DFT results

Compound	Case	Functional	Ta-Cl distance (breaking bond) [Å]	Ta-Cl Mayer bond order (breaking bond)	H-O distance (breaking bond) [Å]	H-O Mayer bond order (breaking bond)	Ta-O distance (forming bond) [Å]	Ta-O Mayer bond order (forming bond)
Ta(CH3)3Cl2 + CH3CH2OH → Ta(CH3CH2O)(CH3)3Cl + HCl protolysis transition state in the gas phase	singlet path	ωB97X-D3(BJ)	2.98	0.34	1.24	0.36	2.02	0.74